Within vdW-DF, Ag5La in F-43m, #216 is found to have a lowest zone-center optical phonon frequency (negative if imaginary) of 50.18 cm-1.